Simulation summary

| Compound | Symmetry | Case | Method | Remark | Total spin population on the Hf atoms [electrons] | Total spin population on the O atoms [electrons] | Total spin population on the Si atoms [electrons] | Total spin population on the Zr atoms [electrons] |
|---|---|---|---|---|---|---|---|---|
| polar orthorhombic hafnium(IV) oxide | Pca21 | zirconium-silicon pair (ZrHf–SiHf), spin-1/2 center with charge +1 and roughly C1 symmetry | PBEsol on HSE06 geometries | the electron may be partly the host's own | -0.01 | 1.02 | -0.01 | 0.00 |